Simulation summary

InCuAl<sub>2</sub>O<sub>4</sub> [P-6m2, No. 187], -2.25% axial strain in the [11-20] direction; DFT (PBEsol); mean transverse strain ε<sub>trans</sub> 0.403 %
NbCo<sub>2</sub>NiSi<sub>5</sub> [P3m1, No. 156], +0.5% axial strain in the [1-100] direction; r2SCAN meta-GGA; mean transverse strain ε<sub>trans</sub> -0.145 %
PbMoF<sub>6</sub> [P312, No. 149], +1.5% axial strain in the [0001] direction; HSE06 hybrid DFT; mean transverse strain ε<sub>trans</sub> -0.807 %
RhAu<sub>8</sub> [I4/mmm, No. 139], -1.5% axial strain in the [001] direction; r2SCAN meta-GGA; mean transverse strain ε<sub>trans</sub> 0.722 %
Sn<sub>2</sub>ZrS<sub>4</sub>Te<sub>2</sub> [P-3m1, No. 164], -2.25% axial strain in the [11-20] direction; r2SCAN+rVV10; mean transverse strain ε<sub>trans</sub> 0.642 %
Al<sub>4</sub>Ni<sub>3</sub>Ag [P-4m2, No. 115], +0.8% axial strain in the [001] direction; r2SCAN meta-GGA; mean transverse strain ε<sub>trans</sub> -0.219 %
CoGaAl [P42/mmc], +3% uniaxial strain along [001]; r2SCAN meta-GGA; mean transverse strain ε<sub>trans</sub> -0.702 %
CSi<sub>7</sub> [P-4m2, No. 115], +3% axial strain in the [110] direction; r2SCAN meta-GGA; mean transverse strain ε<sub>trans</sub> -0.729 %
MgLuPd4In2 [R-3m], +0.75% uniaxial strain along [0001]; r2SCAN meta-GGA; mean transverse strain ε<sub>trans</sub> -0.220 %
BaMgZn<sub>2</sub> [R3m, No. 160], -2% axial strain in the [0001] direction; r2SCAN meta-GGA; mean transverse strain ε<sub>trans</sub> 0.317 %
ordered Sc<sub>0.5</sub>In<sub>0.5</sub>N [P3m1, No. 156], -1.2% axial strain in the [0001] direction; r2SCAN meta-GGA; mean transverse strain ε<sub>trans</sub> 0.396 %
ordered Sc<sub>2</sub>Ni<sub>3</sub>Si<sub>0.5</sub>Ge<sub>0.5</sub> [P-3m1, No. 164], -0.8% axial strain in the [11-20] direction; r2SCAN meta-GGA; mean transverse strain ε<sub>trans</sub> 0.181 %